crystal  space group  theory  volume [Å³ per atom]
NiLi2SiO4  #31  r2SCAN+U  10.0